When ScAgGa(10-10) surface in P-62m, no. 189 (12.8 Å film) is calculated with DFT-PBEsol (remark: doubtful), the average DOS within approximately ±0.2 eV of the Fermi level is 0.628 states/eV per atom.
We ran HISS on YAgAl4Ge2 in R-3m, no. 166 and found that its average DOS within approximately ±0.2 eV of the Fermi level is 0.152 states/eV per atom.
When CrNi5(110) surface in P4/mmm, no. 123 (8.6 Å film) is calculated with HSE12, the average DOS within approximately ±0.2 eV of the Fermi level is 0.169 states/eV per atom, the spin polarization near the Fermi level is 1.21 % and the maximum atom-resolved spin moment is 4.069 Bohr magnetons.
We ran AM05 on CaPd4Ga2Al(10-10) surface in R-3m, no. 166 (6.2 Å film) and found that its average DOS within approximately ±0.2 eV of the Fermi level is 0.509 states/eV per atom.